First-principles data

Calculations on Na₂CaGe [Pmmn, #59] with r2SCAN shifted to the HSE06 gap yield a refractive index at 589 nm (along a) of 3.77, a refractive index at 589 nm (along b) of 3.43 and a refractive index at 589 nm (along c) of 2.59.

Calculations on TlHgUBr₆ [P3̄1c, #163] with r2SCAN+U shifted to the HSE06 gap yield a refractive index at 589 nm (across c) of 1.72 and a refractive index at 589 nm (along c) of 1.62.